Calculated properties

[r2SCAN+rVV10] B-doped wurtzite GaN with B on 16.7% of cation sites, (0001) growth plane, +1% biaxial strain, disorder represented by a single quasi-random Ga40B8N48 supercell: volumetric mass density = 5.900 g/cm3, effective polar-mode frequency perpendicular to the c-axis = 541 cm-1, effective frequency of polar phonons polarized along c = 448 cm-1
[rev-vdW-DF2] solid Rh(acac)(C2H4)2, molecular crystal, space group Pnma, 4 formula units per primitive cell: mass per unit volume = 1.789 g/cm3, smallest of the lattice parameters a, b and c = 7.589 Å, intermediate lattice parameter = 8.920 Å, largest lattice constant = 14.158 Å, lowest optic mode frequency at the Brillouin-zone centre = 27 cm-1
[r2SCAN+rVV10] erbium-doped Hf0.5Zr0.5O2 in the polar Pca2_1 phase, Er on 6.25% of cation sites with compensating V_O on 1.56% of O sites, unstressed, disorder represented by a single Hf15Zr15Er2O63 quasirandom cell: volumetric mass density = 8.265 g/cm3, effective polar phonon frequency ω_eff = 304 cm-1
[GGA-PBEsol] Cu (space group Fm-3m, #225), random distribution of interstitial carbon, 2.9 defects per 100 lattice sites: crystallographic density D_x = 9.12 g/cm3, volume dilatation referred to a perfect lattice of as many sites (uncertain by no less than 0.5 percentage points) = 2.7 %
[r2SCAN+rVV10] Mg/W co-doped tetragonal Hf0.5Zr0.5O2 (P42/nmc) with 3.12% Mg and 3.12% W on the cation sites, unstressed, disorder represented by a single Hf15Zr15MgWO64 quasirandom cell: volumetric mass density = 8.223 g/cm3
[PBEsol on rescaled r2SCAN cells] am-Ta4N, without spin polarization (remark: not checked against measurements; a learned potential made the glass): mass density (ρ_m) = 15.77 g/cm3
[rev-vdW-DF2] solid Cu4(C9H18N3)2(hmds)2 (C9H18N3 has SMILES CCN(CC)C(=[N-])N1CCCC1), molecular solid, P-1, 1 f.u. per primitive cell: mass per unit volume = 1.404 g/cm3
[GGA-PBEsol] NiSi (space group Pnma), randomly placed P atoms on Si sites, 12.0 per 100 lattice sites, or 24% of the Si sites: crystallographic density D_x = 6.16 g/cm3, volume dilatation referred to a perfect lattice of as many sites (uncertain by no less than 0.5 percentage points) = -0.3 %
[rev-vdW-DF2] solid Ga(dmap)2Cl, 2 formula units per primitive cell of the P-1 molecular crystal: mass per unit volume = 1.461 g/cm3, lowest optic mode frequency at the Brillouin-zone centre = 32 cm-1
[GGA-PBEsol] TiC (space group Fm-3m), randomly placed Ti vacancies, 5.8 per 100 lattice sites, or 12% of the Ti sites (remark: many defects may have changed form on relaxing; some light atoms bonded to each other): crystallographic density D_x = 4.58 g/cm3, volume dilatation referred to a perfect lattice of as many sites (uncertain by no less than 0.5 percentage points) = -0.6 %
[r2SCAN+rVV10] P21/c-phase Hf0.5Zr0.5O2 with 12.5% of the cation sites taken by Nb and 6.25% of the anion sites taken by N, unstressed, disorder represented by a single Hf14Zr14Nb4O60N4 quasirandom cell: volumetric mass density = 7.796 g/cm3, effective polar phonon frequency ω_eff = 346 cm-1
[r2SCAN+rVV10] ferroelectric Pca21-phase Hf0.5Zr0.5O2 with uncompensated V_O (1.56% of O sites), (111) growth plane, -2% biaxial strain, disorder represented by a single quasi-random Hf16Zr16O63 supercell: volumetric mass density = 8.456 g/cm3, effective polar phonon frequency ω_eff = 325 cm-1
[r2SCAN+rVV10] scandium-doped ZrO2 in the polar Pca2_1 phase, Sc on 6.25% of cation sites with compensating V_O on 1.56% of O sites, (001) growth plane, -2% biaxial strain, disorder represented by a single quasi-random Zr30Sc2O63 supercell: volumetric mass density = 6.032 g/cm3, effective polar phonon frequency ω_eff = 321 cm-1
[r2SCAN+rVV10] Gd-doped wurtzite Al0.83Sc0.17N with Gd on 12.5% of cation sites, unstressed, disorder represented by a single Al34Sc8Gd6N48 quasirandom cell: volumetric mass density = 4.233 g/cm3, effective polar-mode frequency perpendicular to the c-axis = 583 cm-1, effective frequency of polar phonons polarized along c = 485 cm-1
[rev-vdW-DF2] solid Ga(Me)3, 8 formula units per primitive cell of the C2/c molecular crystal: mass per unit volume = 1.515 g/cm3, length of the unique-axis lattice vector = 6.127 Å, lowest optic mode frequency at the Brillouin-zone centre = 22 cm-1
[r2SCAN+rVV10] monoclinic ZrO2, space group P21/c, with La on 6.25% and V on 6.25% of cation sites, unstressed, disorder represented by a single Zr28La2V2O64 quasirandom cell: volumetric mass density = 5.736 g/cm3, effective polar phonon frequency ω_eff = 324 cm-1
[GGA-PBEsol] NiAl (space group Pm-3m, #221), random distribution of interstitial carbon, concentration of 11.8 per 100 lattice sites, initially placed at the site identified by a DFT search (remark: the interstitials may not be on their most stable site; many interstitials left their starting site; the lattice partly rebuilt itself on relaxing; a cell changed shape, which a film might not allow; not fully relaxed): crystallographic density D_x = 5.73 g/cm3, volume dilatation referred to a perfect lattice of as many sites (uncertain by no less than 0.5 percentage points) = 9.6 %
[r2SCAN+rVV10] polar orthorhombic ZrO2 (space group 29) with a cation-site Ce fraction of 6.25%, (111) growth plane, +3% biaxial strain, disorder represented by a single quasi-random Zr30Ce2O64 supercell: volumetric mass density = 5.898 g/cm3, effective polar phonon frequency ω_eff = 252 cm-1
[r2SCAN+rVV10] t-phase (P42/nmc) ZrO2 with an uncompensated O-vacancy concentration of 1.56% of O sites, Zr32O63 cell, energetically most favorable orientation of this phase when held to the polar phase's (001) plane at 0% equibiaxial strain: volumetric mass density = 6.022 g/cm3, effective polar phonon frequency ω_eff = 202 cm-1
[r2SCAN+rVV10] polar o-phase of ZrO2 (Pca2₁), (011) epitaxial film, in-plane biaxial strain +1%: volumetric mass density = 5.967 g/cm3, effective polar phonon frequency ω_eff = 297 cm-1
[GGA-PBEsol] MoSi2 (space group I4/mmm), randomly placed Mo vacancies, 12.2 per 100 lattice sites, or 37% of the Mo sites (remark: many defects may have changed form on relaxing): crystallographic density D_x = 5.06 g/cm3, volume dilatation referred to a perfect lattice of as many sites (uncertain by no less than 0.5 percentage points) = -3.5 %
[r2SCAN+rVV10] lanthanum-doped Hf0.5Zr0.5O2 in the polar Pca2_1 phase, La on 12.5% of cation sites with compensating V_O on 3.12% of O sites, (111) growth plane, +2% biaxial strain, disorder represented by a single quasi-random Hf14Zr14La4O62 supercell (remark: the polar phase is strongly distorted): volumetric mass density = 7.755 g/cm3, effective polar phonon frequency ω_eff = 252 cm-1
[r2SCAN+rVV10] (Mg, Hf)-codoped w-AlN with Mg on 4.17% and Hf on 4.17% of cation sites, unstressed, disorder represented by a single Al44Mg2Hf2N48 quasirandom cell: volumetric mass density = 3.688 g/cm3, effective polar-mode frequency perpendicular to the c-axis = 663 cm-1, effective frequency of polar phonons polarized along c = 593 cm-1
[r2SCAN+rVV10] 6.25 cat.% Y-doped monoclinic (P21/c) ZrO2 with charge-compensating vacancies on 1.56% of the oxygen sites and the dopants filling consecutive cation planes perpendicular to the c axis of the polar phase, Zr30Y2O63 supercell, zero stress: volumetric mass density = 5.743 g/cm3, effective polar phonon frequency ω_eff = 345 cm-1
[r2SCAN+rVV10] Al/Ta co-substituted Pca2₁ ZrO2 (Al on 3.12% of cation sites, Ta on 3.12% of cation sites), unstressed, disorder represented by a single Zr30AlTaO64 quasirandom cell: volumetric mass density = 6.116 g/cm3, effective polar phonon frequency ω_eff = 303 cm-1
[r2SCAN+rVV10] P21/c Hf0.5Zr0.5O2 with 9.38% of the cations replaced by Ti, unstressed, disorder represented by a single Zr15Hf14Ti3O64 quasirandom cell: volumetric mass density = 7.642 g/cm3, effective polar phonon frequency ω_eff = 340 cm-1
[r2SCAN+rVV10] cadmium-doped HfO2 in the polar Pca2_1 phase, Cd on 9.38% of cation sites with compensating V_O on 4.69% of O sites, unstressed, disorder represented by a single Hf29Cd3O61 quasirandom cell: volumetric mass density = 10.094 g/cm3, effective polar phonon frequency ω_eff = 277 cm-1
[r2SCAN+rVV10] HfO2 (polar orthorhombic, Pca2_1) co-doped with Gd on 6.25% and Si on 3.12% of cation sites, with charge-compensating vacancies on 1.56% of the O sublattice, unstressed, disorder represented by a single Hf29Gd2SiO63 quasirandom cell: volumetric mass density = 10.103 g/cm3, effective polar phonon frequency ω_eff = 296 cm-1
[r2SCAN+rVV10] polar orthorhombic (Pca21) ZrO2 with uncompensated vacancies on 3.12% of the O sites, (001) film at +2% biaxial strain, Zr32O62 cell: volumetric mass density = 5.849 g/cm3, effective polar phonon frequency ω_eff = 292 cm-1
[r2SCAN+rVV10] tetragonal (P42/nmc) Hf0.5Zr0.5O2 with Mg on 3.12% of the cation sites and compensating vacancies on 1.56% of the O sites, stress-free, one quasi-random Zr16Hf15MgO63 cell: volumetric mass density = 8.088 g/cm3
[r2SCAN+rVV10] Ge/Ti co-doped tetragonal ZrO2 (P42/nmc) with 3.12% Ge and 3.12% Ti on the cation sites, unstressed, disorder represented by a single Zr30GeTiO64 quasirandom cell: volumetric mass density = 6.018 g/cm3
[rev-vdW-DF2] solid Sn(C17H31N2)Cl (C17H31N2 has SMILES CCCCC(=NC1CCCCC1)[N-]C1CCCCC1), molecular crystal, space group Cmc21, 2 formula units per primitive cell: mass per unit volume = 1.503 g/cm3, smallest of the lattice parameters a, b and c = 8.750 Å, intermediate lattice parameter = 12.282 Å, largest lattice constant = 17.177 Å